Simulation summary

| Formula | Symmetry | System | Functional | Remark | top zone-centre optical mode [1/cm] |
|---|---|---|---|---|---|
| CdZn4S3Te2 | #160 | external pressure of 1 GPa | PBEsol | without LO-TO splitting | 336 |